Simulation summary

K2LiScCl6 (space group I4/m), Tl substituting for K, 1 in 10 by DFT-PBEsol -> substitutional energy 2.10 eV
NbAgGa2 (space group P4/mmm), Ge substituting for Ga, 1 in 16 by SevenNet-l3i5 (machine-learned potential) -> substitutional energy 0.16 eV
hexagonal BaTiO3 (space group P63/mmc), Se substituting for O (site 1 of 2), 1 in 18 by SevenNet-l3i5 (machine-learned potential) -> substitutional energy 4.27 eV
La2ZnGa2 (space group C2/m), neutral interstitial H atom (H_{i}), 30-atom cell by DFT (r2SCAN) -> mean density of states in a window of roughly ±0.4 eV centred on E_F 0.538 states/eV per atom
Hf3Rh4In (space group R-3m), neutral Hf vacancy (V_{Hf}) (14-fold site), 32-atom cell, from the pure elements by PET-OMat-S (machine-learned potential) -> ΔE_f 2.34 eV
(11-20) HfTiNbN3 surface (space group P3m1), 7.7 Å film by DFT (r2SCAN) -> specific surface energy 2.63 J/m^2
Hf3Ti7Ga3Sb3 (space group P-62m), substitutional Ge impurity at the Sb site (Ge_{Sb}), 1 in 6 by WC (remark: doubtful: it includes the strain energy of another functional's geometry) -> substitutional energy -0.62 eV
Mn3FeCo4 (space group Pmm2) by MACE-MPA-0 (machine-learned potential) -> cell volume per atom 10.7 Å^3/atom
Sr5CaZn6 (space group Cmmm) by OFR2 (remark: doubtful: it includes the strain energy of another functional's geometry) -> ΔH_f -0.15 eV per atom
Y2SSeH2 (space group P-3m1) by SG4 -> m_e* 0.28 mₑ
(010) NbPtGe surface (space group P21/m), 5.8 Å film by hybrid DFT (HSE06) -> work function 4.60 eV
Ti2Ta3Ge3 (space group P63/mcm), neutral Ti vacancy (V_{Ti}), 32-atom cell by DFT-PBEsol -> mean density of states in a window of roughly ±0.4 eV centred on E_F 0.803 states/eV per atom
Mg2VNi9 (space group P4/mmm) by GAM (remark: doubtful: the average over energy may be far from the value at the Fermi level itself, and can even change the other way) -> mean density of states in a window of roughly ±0.4 eV centred on E_F 0.993 states/eV per atom, spin polarization near E_F -43.82 %
Cd3Hg5Se8 (space group Pm), Zn substituting for Cd (site 1 of 3), 1 in 6 by HISS -> theoretical max. energy gap near E_F 0.792 eV, theoretical highest occupied to lowest unoccupied eigenvalue gap 0.792 eV
Fe2CoNi (space group Pmmm) by DFT-PBEsol -> magnetic moment 1.78 μB/atom
Fe3Co4 (space group R-3m), substitutional Cu impurity at the Co site (Cu_{Co}) (site 2 of 2), 1 in 16 by HISS -> mean density of states in a window of roughly ±0.4 eV centred on E_F 0.198 states/eV per atom, spin polarization near E_F -9.70 %, cell spin magnetic moment 63.72 Bohr magnetons, largest on-site spin moment 3.346 Bohr magnetons
Zr3TiN4 (space group P-1), C substituting for N (next to 1 Ti and 5 Zr), 1 in 16 by hybrid DFT (HSE06) (remark: doubtful: it includes the strain energy of another functional's geometry) -> substitutional energy 1.37 eV
Sb2OS2 (space group Cmc21) by DFT-PBEsol -> K_0 45 GPa
(001) NaLiTe surface (space group Pnma), 8.3 Å film by DFT (r2SCAN) -> theoretical direct band gap 2.622 eV
BeP2 (space group P41212) by DFT-PBEsol -> cell volume per atom 16.1 Å^3/atom
KRhF6 (space group R-3) by DFT (r2SCAN) -> magnetic moment 0.25 μB/atom
TaTi3Mo2Pt2 (space group I4mm) by DFT-PBEsol -> aggregate compressional wave velocity V_P 4.947 km/s, transverse sound velocity v_t of the polycrystalline aggregate 2.253 km/s, θ_D^el 303.0 K
(100) K2NiF4-type Ca2SiO4 surface (space group I4/mmm), 5.3 Å film by hybrid DFT (HSE06) -> VBM depth below vacuum 4.75 eV
1T-HfS2 (space group P-3m1), 2D form, 2 layers by r²SCAN+D3(BJ) -> VBM depth below vacuum 6.69 eV
Bi2O2BrI (space group P4mm), 2D form, 1 layer by rVV10 -> cleaving energy 0.36 J/m^2
Mg4CuGa (space group C2/c) by r²SCAN+SOC -> mean density of states in a window of roughly ±0.4 eV centred on E_F 0.350 states/eV per atom
ZrTiN (space group Pmmn), (100) surface, 9.5 Å film by HISS -> theoretical band-gap energy 0.00 eV
Sc5AuAl4 (space group P4/mmm), (110) surface, 9.5 Å film by DFT (r2SCAN) -> mean density of states in a window of roughly ±0.2 eV centred on E_F 0.693 states/eV per atom
TiTaCr4 (space group F-43m), substitutional Hf impurity at the Ti site (Hf_{Ti}), 1 in 4 by hybrid DFT (HSE06) -> mean density of states in a window of roughly ±0.4 eV centred on E_F 0.402 states/eV per atom
SnZrGe2O7 (space group C2), neutral O vacancy (V_{O}) (site 3 of 4), 33-atom cell by DD-r²SCANH+SOC -> theoretical max. energy gap near E_F 4.489 eV, theoretical highest occupied to lowest unoccupied eigenvalue gap 4.489 eV
HfTa2Nb2C5 (space group R-3m), neutral Nb vacancy (V_{Nb}), 40-atom cell, from the pure elements by DFT-PBEsol -> ΔE_f 6.03 eV
(10-10) MgYPd surface (space group P-62m), 12.8 Å film by hybrid DFT (HSE06) -> theoretical band-gap energy 0.00 eV